Crystal  Symmetry  Case  Functional  Remark  Formation energy (EF = Eg/2) [eV]  Favored charge state for the Fermi level at the gap center [e]
α-GeTe  #160  Ti_i defect, each chemical potential set to the energy per atom of the pure element  rev-vdW-DF2 with HSE06 band edges  a lower state may be missing; not checked against measurements  0.65  1